DFT results

Q: What does r²SCAN give for iridium on a lattice site (Ir_Si) in diamond cubic Si [#227] (total magnetic moment 0 μB for q = +1 and 1 μB for q = 0) (remark: such values missed their lab check)?
A: The spectral width of the emission at T = 0 K (h⁺ capture, initial q = 0) is 0.10 eV.

Task: estimate the HSE06 result for a silicon–tungsten defect pair (Si_Hf–W_Hf) in monoclinic HfO2 (spin-polarized, total moment 1 μB at charge state -1 and 2 μB at charge state -2, not the lowest-energy structure but a metastable one at charge state -2) (remark: may be a broken-symmetry spin state; the host also self-traps holes; such values missed their lab check).
Answer: spectral width of the emission at T = 0 K (h⁺ capture, initial q = -2) 0.58 eV

Q: What does DD-r²SCAN give for a magnesium–carbon defect pair (Mg_Si–C_i) in 4H-SiC (Si site with quasi-cubic stacking, spin magnetic moments of 1 μB in the +1 charge state and 0 μB in the 0 charge state, with the +1 state in a metastable atomic configuration) (remark: such values missed their lab check)?
A: The PL FWHM (0 K, electron capture, initial charge +1) is 0.42 eV.

Q: What does DD-r²SCAN give for interstitial Fe in α-Al2O3 [R-3c] (net spin 3 μB at charge +1 and 2 μB at charge 0) (remark: such values missed their lab check)?
A: The spectral width of the emission at T = 0 K (h⁺ capture, initial q = 0) is 0.79 eV.